Computed values

Compound	Space group	Theory	Result
K5OBr2Cl	Immm	r2SCAN+rVV10	absolute value of eQV_zz/h at the bromine nucleus 4.46 MHz; highest Br NQR frequency 2.30 MHz; zz component of the Cl electric-field-gradient tensor in its principal axis system 1.59 ×10²¹ V/m²; asymmetry parameter of the electric field gradient at Cl 0.22; absolute value of eQV_zz/h at the chlorine nucleus 3.14 MHz; highest Cl NQR frequency 1.58 MHz
EuZnCl4	I41/a	r2SCAN+rVV10	ΔE_hull 9 meV/atom; cohesive energy 3.69 eV atom⁻¹; ρ 4.07 g/cm³